Computed values

| Crystal | Space group | Case | Theory | Remark | Surface energy σ [J m-2] |
|---|---|---|---|---|---|
| Sc6SiS5(10-1) surface | C2/m, #12 | - | DFT (r2SCAN) | - | 0.69 |
| Ni2ZrSi2(103) surface | I4/mmm, #139 | NM calculation | DFT (r2SCAN) | - | 1.81 |
| thallium hexafluoroantimonate(10-10) surface | R-3m, #166 | - | r2SCAN+rVV10 | - | 0.22 |
| B2 cesium auride(221) surface | - | - | DFT (r2SCAN) | - | 0.22 |
| Gd2Zr2O7 | Fd-3m | (111) surface | DFT (r2SCAN) | may be polar | 1.50 |
| Ga4Mg7Sr3(10-1) surface | C2/m, #12 | - | DFT (r2SCAN) | - | 0.79 |
| Mn4KSe8(01-18) surface | R-3m, #166 | - | DFT (r2SCAN) | perhaps lowered by a distortion | 0.20 |
| calcium selenate(001) surface | I41/a, #88 | - | r2SCAN+rVV10 | - | 0.66 |
| PbZr2C MAX phase(10-11) surface | - | - | DFT (r2SCAN) | - | 1.63 |
| Al2ZnHf(212) surface | P4/mmm, #123 | - | DFT (r2SCAN) | - | 1.81 |
| Ba3Al3N5 | C2/c | (001) surface | DFT (r2SCAN) | may be polar | 0.76 |
| Nb2NiSi2 | C2/m | (11-2) surface, no spin | DFT (r2SCAN) | - | 2.43 |
| Sc4AsSe3(01-18) surface | R-3m, #166 | - | DFT (r2SCAN) | - | 0.55 |
| IrHoSi3(110) surface | I4mm, #107 | - | DFT (r2SCAN) | - | 1.49 |
| GaMnCuS3(105) surface | I-42d, #122 | - | DFT (r2SCAN) | - | 0.63 |
| Pb3CdY2(131) surface | Cmmm, #65 | - | DFT (r2SCAN) | - | 0.67 |
| InAg3Sr2(20-1) surface | Cm, #8 | - | DFT (r2SCAN) | - | 0.55 |
| Sn4NiEr(151) surface | Cmmm, #65 | NM calculation | DFT (r2SCAN) | perhaps lowered by a distortion | 0.77 |
| PdSbAs(110) surface | P213, #198 | - | DFT (r2SCAN) | - | 0.95 |
| Bi3Ca9N2(10-10) surface | P-3m1, #164 | - | DFT (r2SCAN) | - | 0.64 |
| fluorite-type nickel disilicide(311) surface | - | NM calculation | DFT (r2SCAN) | - | 1.39 |
| Zr3GeO8(001) surface | I-42m, #121 | - | r2SCAN+rVV10 | - | 1.59 |
| Rh6Mg5Ge(101) surface | Immm, #71 | - | DFT (r2SCAN) | - | 1.90 |
| NiAs2O6(0001) surface | P-31m, #162 | - | DFT (r2SCAN) | - | 0.90 |
| Ga2Zr2Sc(110) surface | P4/mbm, #127 | - | DFT (r2SCAN) | - | 1.89 |
| NbBiBa2O6(0001) surface | R-3, #148 | - | DFT (r2SCAN) | - | 0.64 |
| Sb2TeS2(11-20) surface | R3m, #160 | - | r2SCAN+rVV10 | - | 0.44 |
| ordered Cd0.8Zn0.2O(11-20) surface | R3m, #160 | - | DFT (r2SCAN) | - | 0.80 |
| NbTa3K4O12(10-14) surface | R-3m, #166 | - | DFT (r2SCAN) | may be polar | 1.18 |
| 1T-tungsten disulfide(10-10) surface | P-3m1, #164 | - | r2SCAN+rVV10 | perhaps lowered by a distortion | 0.24 |
| W4SrO12(100) surface | Im-3m, #229 | - | r2SCAN+rVV10 | - | 1.40 |
| Heusler MnNi2Ge(331) surface | Fm-3m, #225 | - | DFT (r2SCAN) | perhaps lowered by a distortion | 1.50 |